{"formula": "monoclinic HfO2", "sg": "P21/c", "case": "C on O's site next to Si on Hf's site, charge +4, at a 3-fold site of O, C1 symmetry", "xc": "r2SCAN", "mean distance from C to 2 O neighbours (for the defect's C) [Å]": 1.279, "mean distance from Si to 2 O neighbours (for the defect's Si) [Å]": 1.726, "net spin moment [μB]": 0}